HSE06 on r²SCAN geometries run on InGaZnO4 (amorphous, quench rate = 270 K/ps), O atom (bonded to 3 In and 1 Ga; 3.85 Å from the defect) at an O vacancy holding two H (charge +2; as one H on metal and a hydroxyl; the missing O was bonded to 1 In, 1 Ga and 2 Zn; nearest metals Ga at 1.8 Å, In at 2.1 Å, Zn at 2.4 Å, Zn at 2.5 Å and In at 3.5 Å) (remark: such values missed their lab check; a learned potential made the glass) finished: quadrupole coupling C_Q of ¹⁷O = -2.51 MHz
HSE06 hybrid DFT run on Si_Ti in a stack of (010)-oriented m-HfO2 between (001)-oriented TiN electrodes, in the interfacial atomic layer of the electrode at interface 1, 5 N and 1 O nearest neighbours, areal density 9.4×10¹³ cm⁻² (remark: one site in one model; a hybrid's energy for a metal is a doubtful reference; not checked against measurements) finished: formation energy at the electrode's Fermi level (against Si and hcp Ti) = 3.65 eV
binary-encounter-Bethe (BEB) theory on Hartree-Fock orbitals with an ωB97M-V threshold run on gaseous SiCl2(NiPr2), name: dichloro(diisopropylamido)silicon (remark: not checked against measurements) finished: peak total electron-impact ionization cross section = 26.1 Å², electron energy at the peak of the ionization cross section = 74 eV
optB88-vdW//r²SCAN+rVV10 run on amorphous Ta2O5 with 4.7 OH per 100 Å² of surface, butylphosphonic acid adsorbed, supercell area of 1.27 nm² (remark: not checked against measurements; one patch of a glass that a learned potential made; the slab has a lower form) finished: molecular adsorption energy (negative if bound) = -2.25 eV
rev-vdW-DF2 on r²SCAN+rVV10 geometries run on individual Sr atom on a free-standing graphene membrane with one C vacancy, its 3 undercoordinated neighbours replaced by N (remark: not checked against measurements) finished: barrier to pass through the sheet from where it lands = 6.63 eV
transition-state theory on PBE0-D3(BJ) with Lindemann falloff run on gas-phase reaction CH3NHCH2CH2N(CH3)CH3 → CH3N(CH3)CHCH2 + CH3NH2 (remark: the same calculation in ωB97M-V missed its lab check on main-group rates) finished: log10 of the rate constant in s⁻¹ (300 °C, in 100 Pa of N2) = -10.8
LAK on r²SCAN geometries run on amorphous In-Ga-Zn oxide (In:Ga:Zn = 2:1:1), O atom (bonded to 1 In, 1 Ga and 1 Zn; to 2 In and 1 Zn without the defect; 2.56 Å from the defect) at an O vacancy holding one H (charge -1; as H on metal; the missing O was bonded to 3 In and 1 Zn; nearest metals Zn at 1.9 Å, In at 2.2 Å, In at 2.2 Å, In at 2.8 Å and Zn at 3.5 Å) (remark: such values missed their lab check; a learned potential made the glass; it may ionize in a larger cell; metals trap two of the electrons, and in HSE06 such forms are almost never as stable as charge +1; the sign means little, as η is near 1) finished: quadrupole coupling C_Q of ¹⁷O = -2.10 MHz
HSE06 hybrid DFT run on low quartz (silicon dioxide), magnesium-for-silicon substitution neighboring a nitrogen-for-oxygen substitution, charge 0, spin 1/2, about C1 symmetry, nucleus: O with 2 Si at 1.62 to 1.64 Å, 2.71 Å from the atom with the most spin finished: isotropic ¹⁷O hyperfine coupling a = -3.97 MHz, axial ¹⁷O hyperfine coupling b (A∥ = a + 2b) = -1.27 MHz, quadrupole coupling eQVzz/h of ¹⁷O = -5.91 MHz, field-gradient asymmetry η = 0.31, net spin on the atom (in its Voronoi cell) = 0.006 electrons, net p spin on the atom (in its PAW sphere) = 0.004 electrons